According to optPBE-vdW, Ca3Pt2Au (space group Cmmm) has an average DOS within approximately ±0.2 eV of the Fermi level of 0.309 states/eV per atom.

According to HSE06, the point defect Ti_Zr in Hf2ZrRhAu2Al3 (space group Amm2) (sublattice concentration 1/4) has an average DOS within approximately ±0.4 eV of the Fermi level of 0.382 states/eV per atom.

At the MACE-MPA-0 (machine-learned potential) level, the neutral point defect V_In in Sc2InN3 (space group P2/m) (24-atom simulation cell, with respect to the elemental phases) shows a formation energy E_f of 3.27 eV.

According to r2SCAN, CoPdNiSi6 (space group P3m1) has a unit cell dimension a of 3.826 angstrom and a c lattice constant of 9.701 angstrom.